Computed values

Ca<sub>2</sub>Co<sub>3</sub>Au in R-3m, biaxial ε<sub>∥</sub> = +1%, (10-10) plane
functional: CHGNet 0.3.0 (machine-learned potential)
remark: without LO-TO splitting
maximum zone-center phonon frequency (no LO-TO splitting): 211 cm^-1

Hg<sub>5</sub>Se<sub>4</sub>Te in R3m, under uniaxial strain of +2.4% in the [0001] direction, other dimensions fixed
functional: Stillinger-Weber (force field)
remark: without LO-TO splitting
maximum zone-center phonon frequency (no LO-TO splitting): 208 cm^-1

Hf<sub>2</sub>GaAl in Fm-3m
functional: MACE-MPA-0 (machine-learned potential)
remark: without LO-TO splitting
maximum zone-center phonon frequency (no LO-TO splitting): 245 cm^-1

LaYSn<sub>2</sub> in P4/mmm
functional: HISS
remark: without LO-TO splitting
maximum zone-center phonon frequency (no LO-TO splitting): 146 cm^-1